First-principles data

Formula & System & Method & Remark & Result \\
\hline
amorphous In-Ga oxide (In:Ga = 3:1) & 108 O atoms, defect-free, quenched sample 1 & HSE06 on r2SCAN geometries & such values missed their lab check; a learned potential made the glass & absolute oxygen-17 quadrupolar coupling C_Q averaged over all oxygen atoms 3.56 MHz; average magnitude of C_Q(¹⁷O) for the 49 O atoms bonded to 3 metals 4.91 MHz; average magnitude of C_Q(¹⁷O) for the 59 O atoms bonded to 4 metals 2.45 MHz \\
non-crystalline In–Ga–Zn oxide with [In]:[Ga]:[Zn] = 1:3:2 & no defects & LAK on r2SCAN geometries & such values missed their lab check; a learned potential made the glass & mean absolute C_Q(¹⁷O), avg. of 6 quenched samples 3.94 MHz; mean absolute ¹⁷O quadrupolar coupling constant C_Q (minimum of 6 quenched samples) 3.66 MHz; mean ¹⁷O QCC magnitude (C_Q, highest of 6 quenched configurations) 4.13 MHz; scatter (1σ) of the mean size of the quadrupole coupling C_Q of ¹⁷O (over 6 quenched samples) 0.16 MHz; mean size of the quadrupole coupling C_Q of ⁶⁷Zn (mean over 6 quenched samples) 22.3 MHz; mean size of the quadrupole coupling C_Q of ⁶⁷Zn (lowest of 6 quenched samples) 20.3 MHz \\
non-crystalline In–Ga–Zn oxide with [In]:[Ga]:[Zn] = 4:1:1 & no defects & LAK on r2SCAN geometries & such values missed their lab check; a learned potential made the glass & mean absolute C_Q(¹⁷O), avg. of 4 quenched samples 3.01 MHz; mean absolute ¹⁷O quadrupolar coupling constant C_Q (minimum of 4 quenched samples) 2.80 MHz; mean ¹⁷O QCC magnitude (C_Q, highest of 4 quenched configurations) 3.15 MHz; scatter (1σ) of the mean size of the quadrupole coupling C_Q of ¹⁷O (over 4 quenched samples) 0.15 MHz; mean size of the quadrupole coupling C_Q of ⁶⁷Zn (mean over 4 quenched samples) 24.5 MHz; mean size of the quadrupole coupling C_Q of ⁶⁷Zn (lowest of 4 quenched samples) 22.1 MHz \\
amorphous In-Ga-Zn oxide (In:Ga:Zn = 2:1:1) & 99 O atoms, defect-free, quenched sample 2 & r2SCAN with semicore states & such values missed their lab check; a learned potential made the glass & absolute oxygen-17 quadrupolar coupling C_Q averaged over all oxygen atoms 3.32 MHz; average magnitude of C_Q(¹⁷O) for the 42 O atoms bonded to 3 metals 4.53 MHz; average magnitude of C_Q(¹⁷O) for the 57 O atoms bonded to 4 metals 2.43 MHz \\